Relaxed structures from a DFT study of Si on C's site near the interface of SiO2 on 4H-SiC(11-20)

They can include metastable forms and reference structures, such as a clean host or a free molecule. Learned potentials proposed many of the starting structures, and made any amorphous part.

A periodic cell (C79H4O57Si107, charge +2), relaxed in r2SCAN:
247
Lattice="10.6618 0 0 0 10.0772 0 0.455 0.5969 26.1351" pbc="T T T"
C 8.122 2.127 0.507
Si 2.83 0.172 0.596
C 2.849 2.092 0.574
C 4.58 7.094 0.642
Si 6.372 7.642 0.647
C 6.443 9.537 0.621
Si 8.145 0.23 0.697
Si 6.354 2.744 0.748
Si 4.597 5.203 0.689
C 10.076 7.236 0.722
C 1.111 9.527 0.733
Si 1.048 2.652 0.762
C 0.964 4.548 0.762
C 6.364 4.615 0.795
Si 9.95 5.368 0.755
Si 1.199 7.685 0.866
Si 5.481 0.169 2.15
Si 9.052 2.748 2.11
Si 0.157 0.193 2.198
C 5.493 2.057 2.246
Si 3.73 2.687 2.161
C 3.718 4.571 2.222
C 9.06 4.639 2.248
C 7.304 7.127 2.207
Si 3.751 7.732 2.224
Si 9.079 7.791 2.208
C 3.708 9.635 2.174
C 9.048 9.677 2.213
C 0.151 2.076 2.259
Si 1.946 5.183 2.263
Si 7.282 5.244 2.28
C 2.016 7.053 2.354
Si 2.838 0.19 3.714
Si 8.167 0.218 3.733
C 2.832 2.081 3.727
C 8.172 2.11 3.707
Si 6.419 7.754 3.739
C 1.067 9.631 3.745
C 6.397 9.637 3.713
Si 1.051 2.703 3.775
Si 6.391 2.705 3.758
C 1.056 4.584 3.804
C 6.388 4.594 3.797
Si 4.617 5.22 3.754
Si 9.949 5.234 3.778
C 4.651 7.119 3.758
C 9.955 7.135 3.765
Si 1.073 7.742 3.796
Si 0.177 0.194 5.278
Si 5.511 0.192 5.254
C 0.172 2.083 5.318
C 5.508 2.084 5.303
Si 3.73 2.708 5.264
Si 9.061 2.718 5.266
C 3.731 4.598 5.304
C 9.062 4.604 5.316
Si 1.957 5.226 5.313
Si 7.287 5.231 5.308
C 1.968 7.122 5.334
C 7.299 7.127 5.293
Si 3.741 7.75 5.274
Si 9.069 7.759 5.285
C 3.736 9.636 5.264
C 9.061 9.648 5.282
Si 2.849 0.198 6.784
Si 8.181 0.201 6.808
C 2.845 2.09 6.82
C 8.177 2.093 6.827
Si 1.066 2.713 6.84
Si 6.401 2.713 6.827
Si 4.63 5.225 6.829
Si 9.956 5.234 6.836
C 4.642 7.121 6.828
C 9.963 7.131 6.836
Si 1.073 7.756 6.837
Si 6.417 7.756 6.813
C 1.074 9.642 6.833
C 6.407 9.641 6.809
C 1.071 4.602 6.862
C 6.402 4.601 6.855
Si 5.528 0.201 8.335
Si 3.739 2.716 8.345
Si 3.738 7.762 8.313
C 3.749 9.641 8.328
Si 0.182 0.205 8.358
C 0.18 2.095 8.399
C 5.515 2.093 8.382
Si 9.066 2.719 8.363
C 3.741 4.604 8.387
C 9.07 4.607 8.384
Si 1.963 5.227 8.385
Si 7.296 5.235 8.373
C 1.976 7.129 8.394
C 7.304 7.131 8.367
Si 9.079 7.762 8.352
C 9.075 9.647 8.359
Si 2.845 10.298 9.818
C 2.845 2.098 9.888
C 8.182 2.1 9.921
Si 1.062 2.718 9.937
Si 6.407 2.719 9.914
C 1.077 4.607 9.941
C 6.411 4.61 9.932
Si 4.635 5.206 9.921
Si 9.961 5.235 9.907
C 4.663 7.109 9.911
C 9.983 7.131 9.9
Si 1.067 7.772 9.889
Si 6.445 7.769 9.89
C 6.423 9.648 9.883
C 1.086 9.653 9.914
Si 8.205 10.284 9.889
Si 3.611 7.849 11.177
Si 3.725 2.681 11.428
C 7.362 7.135 11.417
Si 9.141 7.771 11.431
C 3.755 9.659 11.354
C 9.108 9.659 11.427
Si 5.555 10.294 11.402
C 5.508 2.101 11.469
C 10.84 2.106 11.518
Si 9.07 2.735 11.453
C 3.734 4.581 11.472
C 9.081 4.617 11.458
Si 1.965 5.214 11.478
Si 7.299 5.24 11.46
C 1.974 7.123 11.495
Si 0.207 10.285 11.465
C 2.803 2.005 12.912
Si 6.673 7.898 12.944
C 6.512 9.745 12.919
Si 2.841 10.2 12.911
C 8.169 2.126 13.001
Si 6.385 2.706 13.032
C 6.391 4.632 13.031
Si 9.996 5.248 12.977
C 10.017 7.132 12.981
C 1.078 9.628 13.025
Si 8.243 10.319 12.954
Si 1.081 2.726 13.076
C 1.133 4.636 13.06
Si 4.543 5.056 13.083
Si 1.119 7.762 13.082
Si 4.583 7.449 13.526
C 3.954 9.319 14.113
Si 3.598 2.515 14.468
Si 9.051 2.758 14.473
C 9.083 4.641 14.504
Si 7.328 5.305 14.517
C 7.407 7.172 14.523
Si 9.138 7.736 14.505
C 9.084 9.59 14.452
Si 5.563 10.199 14.463
C 5.398 2.015 14.552
C 10.798 2.045 14.629
Si 2.024 5.301 14.639
Si 10.8 10.224 14.563
C 3.719 4.41 14.653
C 1.972 7.198 14.711
O 4.825 7.275 15.426
Si 3.384 8.228 15.391
H 8.585 9.967 15.353
H 2.927 1.916 15.644
O 0.995 4.965 15.847
O 6.409 5.035 15.847
O 9.888 6.97 15.821
O 6.22 9.449 15.784
O 5.538 2.645 15.873
Si 6.422 7.828 15.936
O 0.595 9.458 15.944
O 8.506 2.348 15.977
O 0.392 2.42 16.041
Si 5.008 4.221 16.039
Si 10.07 5.3 15.953
Si 1.243 8.018 16.353
O 2.786 8.614 16.796
Si 9.728 2.793 16.992
O 9.618 4.426 17.243
O 4.315 4.57 17.432
O 6.917 7.429 17.404
O 0.915 7.189 17.692
O 9.738 2.054 18.384
Si 6.979 8.061 18.945
Si 4.376 4.28 19.034
O 5.524 8.76 19.012
O 8.332 8.962 19.005
Si 1.327 7.664 19.211
O 3.89 2.784 19.303
O 2.905 7.97 19.323
O 5.923 4.441 19.441
O 0.356 8.937 19.434
O 3.621 10.374 19.58
O 3.435 5.313 19.817
Si 4.129 8.889 19.833
Si 9.229 2.151 19.926
O 7.686 2.583 19.951
Si 9.558 9.248 20.062
Si 3.216 1.674 20.25
O 1.087 6.446 20.241
O 7.131 7.062 20.185
O 1.617 1.893 20.286
O 9.428 0.691 20.538
Si 6.781 3.729 20.62
O 10.103 3.167 20.812
Si 2.306 5.626 20.946
O 7.689 4.843 21.334
Si 0.921 2.861 21.38
O 9.502 8.383 21.401
O 4.429 8.544 21.378
O 1.716 4.255 21.521
Si 7.123 6.317 21.631
O 5.773 3.164 21.715
O 3.673 1.712 21.795
O 2.979 6.472 22.148
O 5.595 6.3 22.163
Si 4.348 7.299 22.411
Si 4.955 2.159 22.654
O 8.033 6.945 22.811
O 0.967 2.167 22.852
Si 8.893 8.313 22.884
O 5.85 0.881 23.001
O 7.91 9.534 23.209
Si 7.145 0.667 23.94
O 8.044 2.022 23.912
O 4.434 7.892 23.903
O 4.53 2.899 24.012
O 10.048 3.746 24.039
O 10.11 8.27 23.957
Si 0.852 3.08 24.183
O 2.214 3.98 24.339
O 7.605 4.564 24.423
Si 8.641 3.294 24.721
Si 3.647 3.668 25.104
Si 3.986 8.362 25.367
Si 10.322 8.99 25.385
O 6.464 10.512 25.416
O 4.329 5.1 25.513
Si 7.798 5.805 25.479
O 7.486 7.434 25.461
O 0.998 9.956 25.504
O 3.89 10 25.459
O 9.178 10.132 25.517
O 0.754 2.444 25.671
H 6.026 2.907 25.727
O 9.408 5.659 25.656
O 2.502 7.745 25.694
H 1.946 5.536 26.024

A periodic cell (C79H4O57Si107, charge +3, net moment 1 μB), relaxed in r2SCAN:
247
Lattice="10.6618 0 0 0 10.0772 0 0.455 0.5969 26.1351" pbc="T T T"
C 8.122 2.131 0.504
Si 2.863 0.205 0.583
C 2.855 2.108 0.568
C 4.577 7.099 0.633
Si 6.372 7.642 0.644
C 6.454 9.536 0.61
Si 8.147 0.243 0.699
Si 1.05 2.647 0.744
Si 6.351 2.748 0.74
Si 4.598 5.206 0.68
C 10.062 7.231 0.726
C 1.102 9.569 0.687
C 0.959 4.547 0.756
C 6.363 4.619 0.787
Si 9.937 5.345 0.758
Si 1.176 7.615 0.866
Si 5.49 0.173 2.148
Si 9.043 2.737 2.108
Si 0.135 0.174 2.248
C 0.159 2.058 2.244
C 5.494 2.061 2.24
Si 3.733 2.694 2.163
C 3.718 4.581 2.216
C 9.058 4.629 2.248
C 7.298 7.122 2.207
Si 3.761 7.739 2.22
Si 9.061 7.783 2.229
C 3.707 9.639 2.163
C 9.043 9.669 2.216
Si 1.943 5.173 2.261
Si 7.274 5.237 2.279
C 2.016 7.071 2.354
Si 2.845 0.193 3.718
Si 8.161 0.217 3.748
C 2.836 2.083 3.723
C 8.173 2.106 3.704
Si 6.415 7.751 3.746
C 1.07 9.625 3.749
C 6.394 9.635 3.71
Si 1.058 2.696 3.777
Si 6.389 2.704 3.76
C 1.054 4.584 3.797
C 6.387 4.592 3.794
Si 4.617 5.221 3.757
Si 9.944 5.227 3.784
C 4.646 7.121 3.753
C 9.953 7.131 3.764
Si 1.069 7.738 3.815
Si 0.176 0.194 5.294
Si 5.511 0.192 5.262
C 0.174 2.082 5.313
C 5.51 2.083 5.301
Si 3.733 2.708 5.27
Si 9.061 2.716 5.272
C 3.732 4.597 5.301
C 9.061 4.601 5.315
Si 1.958 5.222 5.32
Si 7.285 5.229 5.312
C 1.967 7.118 5.333
C 7.296 7.125 5.292
Si 3.742 7.749 5.28
Si 9.065 7.755 5.295
C 3.735 9.635 5.26
C 9.06 9.645 5.282
Si 2.851 0.197 6.791
Si 8.181 0.2 6.818
C 2.847 2.088 6.818
C 8.178 2.091 6.825
Si 1.069 2.712 6.846
Si 6.402 2.712 6.832
Si 4.63 5.224 6.834
Si 9.956 5.232 6.842
C 4.64 7.12 6.825
C 9.962 7.129 6.835
Si 1.073 7.753 6.845
Si 6.415 7.754 6.82
C 1.075 9.64 6.833
C 6.406 9.64 6.808
C 1.071 4.599 6.86
C 6.402 4.6 6.853
Si 5.529 0.2 8.341
Si 3.741 2.715 8.35
Si 3.739 7.759 8.321
C 3.75 9.639 8.328
Si 0.183 0.203 8.366
C 0.182 2.093 8.397
C 5.517 2.092 8.381
Si 9.067 2.718 8.368
C 3.741 4.602 8.385
C 9.071 4.606 8.383
Si 1.963 5.226 8.389
Si 7.296 5.234 8.378
C 1.976 7.127 8.393
C 7.302 7.13 8.367
Si 9.078 7.76 8.358
C 9.075 9.645 8.359
Si 2.846 10.295 9.824
C 2.847 2.095 9.888
C 8.184 2.099 9.92
Si 1.064 2.716 9.941
Si 6.409 2.718 9.919
C 1.077 4.605 9.939
C 6.412 4.61 9.932
Si 4.635 5.205 9.924
Si 9.962 5.234 9.911
C 4.661 7.108 9.911
C 9.982 7.13 9.9
Si 1.067 7.769 9.895
Si 6.444 7.768 9.896
C 6.424 9.647 9.884
C 1.087 9.651 9.914
Si 8.205 10.283 9.895
Si 3.608 7.844 11.182
Si 3.727 2.679 11.431
C 7.361 7.135 11.419
Si 9.14 7.771 11.434
C 3.757 9.655 11.357
C 9.109 9.658 11.427
Si 5.556 10.293 11.408
C 5.51 2.1 11.47
C 10.842 2.105 11.517
Si 9.072 2.735 11.456
C 3.734 4.58 11.47
C 9.082 4.617 11.458
Si 1.965 5.213 11.48
Si 7.301 5.241 11.463
C 1.971 7.121 11.493
Si 0.208 10.285 11.469
C 2.805 2.005 12.913
C 6.514 9.746 12.922
Si 2.842 10.201 12.915
C 8.171 2.127 13.001
Si 6.387 2.707 13.035
C 6.392 4.634 13.032
Si 9.998 5.248 12.98
C 10.017 7.132 12.981
Si 6.676 7.899 12.95
C 1.079 9.627 13.025
Si 8.244 10.32 12.957
Si 1.083 2.726 13.078
C 1.134 4.635 13.06
Si 4.545 5.053 13.081
Si 1.12 7.762 13.084
Si 4.588 7.456 13.54
C 3.955 9.32 14.117
Si 3.6 2.517 14.469
Si 9.053 2.759 14.474
C 9.086 4.643 14.506
Si 7.331 5.306 14.52
C 7.412 7.172 14.527
Si 9.142 7.738 14.507
C 9.085 9.591 14.452
Si 5.564 10.2 14.468
C 5.399 2.016 14.555
C 10.8 2.045 14.629
Si 2.026 5.302 14.64
Si 10.801 10.225 14.566
C 3.722 4.414 14.65
C 1.973 7.198 14.709
O 4.824 7.274 15.422
Si 3.379 8.231 15.396
H 8.586 9.969 15.355
H 2.926 1.923 15.645
O 0.999 4.964 15.848
O 6.41 5.038 15.848
O 9.9 6.973 15.821
O 6.22 9.447 15.787
O 5.538 2.648 15.874
Si 6.424 7.827 15.938
O 0.595 9.456 15.944
O 8.508 2.348 15.978
O 0.394 2.421 16.04
Si 5.01 4.224 16.039
Si 10.075 5.3 15.956
Si 1.234 8.011 16.352
O 2.779 8.607 16.801
Si 9.731 2.793 16.99
O 9.621 4.426 17.245
O 4.314 4.576 17.43
O 6.914 7.426 17.407
O 0.909 7.186 17.696
O 9.741 2.05 18.382
Si 6.981 8.065 18.942
Si 4.373 4.282 19.028
O 5.528 8.769 19.014
O 8.339 8.959 19
Si 1.329 7.666 19.209
O 3.907 2.777 19.295
O 2.911 7.957 19.325
O 5.915 4.458 19.449
O 0.366 8.946 19.438
O 3.606 10.368 19.578
O 3.419 5.298 19.819
Si 4.129 8.887 19.825
Si 9.223 2.152 19.917
O 7.681 2.588 19.94
Si 9.564 9.255 20.051
Si 3.214 1.676 20.234
O 1.08 6.455 20.249
O 7.131 7.074 20.192
O 1.617 1.911 20.272
O 9.42 0.694 20.538
Si 6.781 3.736 20.612
O 10.093 3.168 20.813
Si 2.296 5.628 20.945
O 7.691 4.845 21.335
Si 0.914 2.868 21.366
O 9.508 8.392 21.399
O 4.431 8.545 21.375
O 1.698 4.265 21.537
Si 7.124 6.318 21.628
O 5.784 3.166 21.719
O 3.667 1.719 21.785
O 2.98 6.467 22.15
O 5.601 6.302 22.176
Si 4.347 7.297 22.397
Si 4.951 2.161 22.636
O 0.964 2.169 22.843
O 8.037 6.944 22.815
Si 8.893 8.312 22.869
O 5.841 0.878 22.993
O 7.923 9.532 23.235
Si 7.134 0.671 23.925
O 8.044 2.019 23.912
O 4.424 7.893 23.897
O 4.528 2.892 24.007
O 10.05 3.755 24.047
O 10.115 8.265 23.959
Si 0.856 3.09 24.162
O 2.212 3.994 24.34
O 7.604 4.564 24.419
Si 8.639 3.295 24.708
Si 3.651 3.679 25.083
Si 3.993 8.366 25.355
Si 10.279 8.949 25.393
O 6.466 10.511 25.41
O 4.327 5.109 25.505
Si 7.795 5.81 25.467
O 7.495 7.443 25.461
O 3.877 10.004 25.451
O 9.239 10.17 25.526
O 0.77 2.429 25.649
O 9.407 5.675 25.648
O 1.022 9.937 25.556
H 6.027 2.907 25.718
O 2.487 7.769 25.684
H 1.936 5.525 26.011

A periodic cell (C79H4O57Si107), relaxed in r2SCAN:
247
Lattice="10.6618 0 0 0 10.0772 0 0.455 0.5969 26.1351" pbc="T T T"
C 8.1 2.121 0.515
Si 2.803 0.166 0.613
C 2.821 2.087 0.577
C 6.417 9.527 0.612
Si 8.116 0.22 0.708
Si 4.569 5.197 0.709
C 4.551 7.086 0.651
C 10.05 7.23 0.736
Si 6.342 7.631 0.655
Si 1.016 2.642 0.76
Si 6.327 2.732 0.76
C 0.93 4.538 0.767
C 6.334 4.604 0.805
Si 9.918 5.361 0.775
C 1.086 9.523 0.75
Si 1.176 7.678 0.878
Si 9.017 2.737 2.127
Si 0.123 0.179 2.216
Si 5.446 0.157 2.155
C 5.459 2.045 2.249
Si 3.694 2.676 2.175
C 3.682 4.559 2.228
C 7.269 7.114 2.212
Si 3.717 7.72 2.238
Si 9.045 7.778 2.226
C 3.672 9.624 2.185
C 9.012 9.665 2.221
C 0.116 2.063 2.252
C 9.024 4.627 2.258
Si 1.909 5.169 2.277
Si 7.246 5.231 2.298
C 1.982 7.039 2.36
Si 2.797 0.174 3.736
C 2.79 2.066 3.728
C 8.13 2.094 3.711
C 6.355 9.622 3.717
Si 8.125 0.201 3.75
Si 1.009 2.686 3.784
Si 6.348 2.688 3.775
C 1.014 4.568 3.807
C 6.347 4.578 3.804
Si 4.575 5.205 3.77
Si 9.907 5.219 3.796
C 4.61 7.105 3.757
C 9.912 7.12 3.773
Si 1.032 7.725 3.811
Si 6.377 7.738 3.754
C 1.024 9.615 3.754
Si 0.13 0.173 5.299
Si 5.461 0.172 5.277
C 0.125 2.064 5.315
C 5.461 2.065 5.308
Si 3.682 2.688 5.28
Si 9.014 2.698 5.284
C 3.684 4.577 5.305
C 9.016 4.585 5.322
Si 1.91 5.207 5.328
Si 7.24 5.213 5.328
C 1.918 7.104 5.333
C 7.251 7.109 5.299
Si 3.696 7.729 5.285
Si 9.021 7.739 5.305
C 3.686 9.617 5.278
C 9.01 9.63 5.291
Si 2.796 0.172 6.822
Si 8.124 0.177 6.832
C 2.793 2.066 6.819
C 8.123 2.071 6.829
Si 6.347 2.69 6.849
Si 4.577 5.209 6.841
C 4.584 7.102 6.806
C 9.909 7.11 6.841
Si 6.355 7.731 6.832
C 1.017 9.62 6.84
C 6.348 9.619 6.825
Si 1.015 2.69 6.853
C 1.02 4.578 6.861
C 6.351 4.579 6.861
Si 9.906 5.213 6.854
Si 1.024 7.731 6.854
Si 3.696 7.723 8.329
C 5.46 2.066 8.392
C 10.784 2.069 8.395
Si 3.681 2.69 8.36
Si 9.01 2.693 8.379
C 3.69 4.577 8.379
C 9.016 4.58 8.387
Si 1.914 5.209 8.395
Si 7.241 5.212 8.395
C 1.919 7.105 8.381
C 7.24 7.106 8.373
Si 9.012 7.732 8.372
C 3.684 9.613 8.36
C 9.008 9.621 8.372
Si 5.461 10.247 8.375
Si 10.784 10.253 8.38
C 4.582 7.097 9.844
C 2.775 2.055 9.871
C 8.126 2.068 9.926
Si 1.013 2.694 9.938
Si 6.347 2.688 9.942
C 1.026 4.578 9.935
C 6.36 4.583 9.943
Si 4.576 5.195 9.928
Si 9.915 5.211 9.916
C 9.918 7.103 9.888
Si 1.003 7.729 9.9
Si 6.367 7.725 9.92
C 1.007 9.622 9.92
C 6.348 9.613 9.921
Si 8.128 10.248 9.918
Si 2.775 10.266 9.884
Si 3.576 7.807 11.257
Si 3.658 2.628 11.414
C 3.672 4.484 11.431
C 1.862 7.104 11.43
C 7.346 7.106 11.428
Si 9.093 7.733 11.442
C 3.654 9.664 11.428
C 5.454 2.054 11.484
C 10.792 2.083 11.512
Si 9.023 2.695 11.462
C 9.046 4.581 11.461
Si 1.929 5.203 11.473
Si 7.265 5.202 11.482
C 9.023 9.622 11.452
Si 5.449 10.246 11.46
Si 10.796 10.259 11.476
C 2.744 2.017 12.925
Si 4.641 6.998 12.939
C 8.134 2.044 12.999
Si 6.373 2.639 13.049
C 6.421 4.496 13.04
Si 4.573 4.856 13.043
Si 9.958 5.233 12.983
C 9.965 7.113 13.015
Si 1.083 7.74 13.038
Si 6.613 7.829 12.992
C 1.002 9.615 13.029
C 6.343 9.686 13.01
Si 2.761 10.224 13.012
Si 8.123 10.248 12.992
Si 1.036 2.729 13.07
C 1.093 4.629 13.061
Si 3.56 2.498 14.49
Si 8.994 2.74 14.454
C 9.048 4.615 14.501
Si 7.289 5.29 14.517
C 9.002 9.554 14.474
Si 10.697 10.236 14.524
C 5.382 2.022 14.588
C 10.735 2.047 14.598
Si 1.995 5.308 14.635
C 2.011 7.216 14.636
C 7.326 7.158 14.578
Si 9.072 7.696 14.572
C 3.694 9.578 14.569
Si 5.465 10.218 14.626
C 3.684 4.378 14.66
Si 3.788 7.763 14.725
H 8.506 9.938 15.373
H 2.882 1.893 15.652
O 5.514 2.667 15.905
O 0.972 4.998 15.859
O 6.403 5.019 15.865
Si 10.035 5.297 15.945
O 9.779 6.919 15.885
O 0.51 9.529 15.922
O 3.002 9.474 15.916
O 6.247 9.47 15.863
O 8.461 2.33 15.969
O 0.348 2.414 16.015
Si 4.986 4.239 16.02
O 4.761 7.331 16.003
Si 6.337 7.824 16.047
Si 1.675 8.42 16.038
Si 9.688 2.784 16.96
O 9.601 4.405 17.242
O 4.352 4.588 17.449
O 1.576 7.617 17.422
O 7.049 7.49 17.469
O 9.677 2.034 18.358
Si 4.55 4.289 19.014
Si 1.72 7.816 19.014
Si 7.211 8.131 18.957
O 8.634 8.916 19.021
O 3.306 8.047 19.226
O 5.874 9.031 19.15
O 3.997 2.829 19.331
O 6.118 4.34 19.38
O 0.659 8.971 19.43
O 3.754 10.44 19.628
Si 9.318 2.123 19.93
O 3.743 5.351 19.898
O 1.39 6.5 19.905
Si 4.424 9.018 19.86
Si 9.852 9.243 20.058
O 7.764 2.457 20.158
O 7.245 7.092 20.187
Si 3.304 1.736 20.264
O 1.71 1.97 20.255
O 9.694 0.691 20.535
O 10.182 3.233 20.719
Si 6.874 3.697 20.661
Si 2.472 5.707 20.825
Si 0.996 2.972 21.306
O 1.774 4.383 21.408
O 7.752 4.851 21.352
O 9.732 8.4 21.418
O 4.611 8.636 21.417
Si 7.199 6.339 21.617
O 3.707 1.771 21.826
O 5.798 3.239 21.753
O 3.037 6.6 22.058
O 5.676 6.349 22.177
Si 4.43 7.361 22.397
Si 4.998 2.202 22.675
O 1.001 2.293 22.786
O 8.132 6.979 22.771
Si 8.992 8.342 22.843
O 5.904 0.918 22.983
O 7.986 9.563 23.143
Si 7.193 0.659 23.922
O 8.079 2.024 23.922
O 4.436 7.9 23.915
O 4.543 2.902 24.044
O 10.04 3.776 24.044
O 10.144 8.275 23.98
Si 0.855 3.131 24.159
O 2.224 4.017 24.331
O 7.589 4.561 24.43
Si 8.642 3.304 24.74
Si 3.637 3.671 25.118
Si 3.967 8.359 25.377
Si 10.305 8.987 25.412
O 6.474 10.477 25.38
O 4.313 5.103 25.523
Si 7.766 5.8 25.495
O 7.448 7.424 25.46
O 0.971 9.961 25.524
O 3.872 9.998 25.473
O 9.15 10.121 25.523
O 0.756 2.453 25.631
H 6.013 2.887 25.733
O 9.376 5.659 25.672
O 2.477 7.751 25.694
H 1.911 5.532 26.032

A periodic cell (C79H4O57Si107, charge +1, net moment 1 μB), relaxed in r2SCAN:
247
Lattice="10.6618 0 0 0 10.0772 0 0.455 0.5969 26.1351" pbc="T T T"
C 8.104 2.129 0.511
Si 2.823 0.182 0.602
C 2.844 2.102 0.552
C 4.569 7.103 0.641
Si 8.129 0.235 0.719
Si 1.037 2.652 0.748
C 0.949 4.548 0.75
Si 4.582 5.214 0.695
C 10.07 7.241 0.727
Si 6.36 7.645 0.657
C 1.106 9.534 0.74
C 6.429 9.541 0.65
Si 6.336 2.749 0.757
C 6.348 4.62 0.798
Si 9.936 5.371 0.755
Si 1.195 7.688 0.863
Si 9.038 2.747 2.113
Si 0.147 0.19 2.204
Si 5.468 0.165 2.173
C 0.14 2.074 2.243
C 5.478 2.054 2.247
Si 3.717 2.687 2.159
C 3.704 4.569 2.217
C 9.046 4.636 2.243
C 7.294 7.125 2.208
Si 3.739 7.732 2.226
Si 9.069 7.788 2.217
C 3.695 9.636 2.175
C 9.038 9.674 2.22
Si 1.932 5.179 2.257
Si 7.269 5.242 2.286
C 2.006 7.048 2.342
Si 2.823 0.183 3.72
Si 8.153 0.209 3.744
C 2.817 2.074 3.716
C 8.158 2.101 3.702
C 4.638 7.112 3.745
Si 6.405 7.745 3.746
C 1.053 9.622 3.74
C 6.384 9.629 3.722
Si 1.036 2.695 3.768
Si 6.376 2.697 3.764
C 1.041 4.574 3.79
C 6.374 4.586 3.794
Si 4.603 5.213 3.754
Si 9.935 5.225 3.777
C 9.941 7.126 3.761
Si 1.06 7.733 3.789
Si 0.162 0.178 5.279
Si 5.494 0.177 5.267
C 0.157 2.068 5.302
C 5.493 2.07 5.301
Si 3.715 2.694 5.263
Si 9.047 2.703 5.267
C 3.717 4.583 5.293
C 9.048 4.588 5.308
Si 1.943 5.213 5.303
Si 7.273 5.217 5.312
C 1.952 7.108 5.307
C 7.283 7.112 5.291
Si 3.727 7.735 5.266
Si 9.052 7.743 5.288
C 3.719 9.623 5.259
C 9.045 9.633 5.28
Si 2.834 0.176 6.793
Si 8.162 0.179 6.813
C 2.833 2.071 6.809
C 8.161 2.072 6.82
Si 1.054 2.692 6.83
Si 6.386 2.693 6.834
C 1.058 4.578 6.84
Si 4.616 5.214 6.823
Si 9.945 5.213 6.831
C 4.619 7.106 6.795
C 9.945 7.11 6.824
Si 1.059 7.734 6.817
Si 6.389 7.733 6.817
C 1.056 9.622 6.819
C 6.388 9.621 6.813
C 6.389 4.581 6.85
Si 3.727 2.698 8.342
C 1.952 7.103 8.337
Si 3.73 7.728 8.309
Si 9.045 7.73 8.345
C 3.727 9.619 8.327
Si 5.505 10.247 8.349
C 0.167 2.065 8.378
C 5.505 2.066 8.384
Si 9.056 2.689 8.359
C 3.735 4.582 8.371
C 9.06 4.575 8.371
Si 1.956 5.207 8.361
Si 7.286 5.208 8.375
C 7.279 7.102 8.364
C 9.054 9.618 8.352
Si 0.165 10.253 8.353
C 4.64 7.089 9.834
Si 1.032 7.727 9.835
Si 2.829 10.28 9.837
C 2.835 2.082 9.871
C 8.178 2.059 9.918
Si 1.061 2.684 9.912
Si 6.402 2.682 9.923
C 1.071 4.566 9.906
C 6.413 4.574 9.932
Si 4.636 5.198 9.908
Si 9.96 5.202 9.89
C 9.929 7.096 9.875
Si 6.406 7.724 9.901
C 1.061 9.618 9.89
C 6.406 9.61 9.896
Si 8.184 10.241 9.89
Si 3.638 7.802 11.209
C 1.91 7.088 11.313
C 3.716 9.662 11.334
Si 3.734 2.644 11.421
Si 9.079 2.679 11.447
C 9.097 4.566 11.448
Si 1.985 5.191 11.421
Si 9.107 7.721 11.428
C 9.087 9.605 11.429
Si 5.512 10.238 11.42
C 10.843 2.042 11.49
C 5.521 2.054 11.48
C 3.762 4.549 11.463
Si 7.312 5.184 11.467
C 7.307 7.084 11.473
Si 0.202 10.223 11.453
C 2.824 1.95 12.908
Si 10.036 5.197 12.945
Si 1.214 7.685 12.93
Si 2.878 10.136 12.949
Si 8.198 10.242 12.948
C 8.189 2.056 13.013
Si 6.412 2.64 13.049
Si 1.107 2.658 13.02
C 1.15 4.543 12.998
C 6.476 4.537 13.047
C 10.054 7.08 12.976
Si 6.547 7.784 13.035
C 1.098 9.559 13.03
C 6.444 9.648 12.959
Si 4.663 4.999 13.075
Si 4.255 7.337 13.271
C 2.54 6.95 14.11
C 3.907 9.305 14.296
Si 9.124 7.73 14.439
C 9.092 9.558 14.437
Si 3.649 2.432 14.454
Si 9.088 2.722 14.468
C 9.156 4.638 14.516
Si 2.183 5.193 14.457
Si 7.359 5.267 14.546
Si 5.537 10.134 14.54
Si 10.81 10.192 14.537
C 5.447 1.944 14.573
C 10.83 2.013 14.589
C 3.812 4.292 14.611
C 7.394 7.132 14.608
H 8.571 9.913 15.334
Si 3.382 7.966 15.425
H 2.968 1.848 15.632
O 1.181 5.157 15.764
O 10.157 7.062 15.811
O 6.308 9.445 15.826
O 5.574 2.583 15.899
O 6.455 4.961 15.875
Si 10.242 5.265 15.892
O 8.591 2.36 16.007
O 0.484 2.476 15.974
Si 5.04 4.159 16.027
O 0.526 9.529 16.019
O 4.793 7.334 16.053
Si 6.373 7.818 16.069
O 2.315 7.885 16.628
Si 0.721 8.056 16.642
Si 9.845 2.8 16.97
O 9.828 4.444 17.224
O 4.325 4.549 17.406
O 7.117 7.492 17.474
O 0.391 7.536 18.106
O 9.839 2.067 18.376
Si 4.316 4.429 19.017
Si 7.058 8.135 18.982
O 5.545 8.739 19.032
O 8.358 9.124 19.083
O 2.813 8.24 19.244
O 3.864 2.946 19.388
O 5.827 4.655 19.525
Si 1.232 7.975 19.454
O 3.795 10.523 19.612
O 7.709 2.85 19.703
O 3.319 5.496 19.703
Si 4.146 8.979 19.817
O 0.405 9.326 19.783
Si 9.212 2.315 19.862
O 7.247 7.154 20.235
Si 9.5 9.485 20.202
Si 3.239 1.776 20.28
O 1.631 1.946 20.274
O 1.113 6.737 20.479
O 9.226 0.92 20.645
Si 6.764 3.835 20.559
O 10.127 3.314 20.726
Si 2.308 5.744 20.961
Si 0.919 2.95 21.329
O 7.689 4.88 21.349
O 4.362 8.568 21.36
O 1.716 4.345 21.452
O 9.415 8.551 21.481
O 5.867 3.077 21.633
Si 7.186 6.37 21.651
O 3.647 1.815 21.838
O 3.073 6.431 22.203
O 5.66 6.395 22.172
Si 4.385 7.346 22.423
Si 4.977 2.212 22.648
O 0.934 2.249 22.794
O 8.112 6.925 22.852
O 5.797 0.9 23.048
Si 8.862 8.349 22.963
O 7.807 9.496 23.318
O 8.018 2.021 23.92
O 4.458 7.952 23.905
Si 7.091 0.687 23.989
O 4.587 3.027 23.973
O 10.021 3.756 24.043
O 10.114 8.309 23.982
Si 0.836 3.109 24.163
O 2.213 3.988 24.31
O 7.586 4.565 24.43
Si 8.62 3.294 24.733
Si 3.647 3.7 25.088
Si 3.981 8.381 25.374
Si 10.316 9.011 25.416
O 4.301 5.137 25.514
Si 7.783 5.808 25.485
O 7.471 7.437 25.465
O 0.991 9.972 25.512
O 3.876 10.016 25.459
O 9.166 10.147 25.535
O 6.428 10.563 25.469
O 0.753 2.452 25.642
H 6.006 2.931 25.731
O 9.394 5.67 25.653
O 2.494 7.76 25.679
H 1.93 5.542 26.014
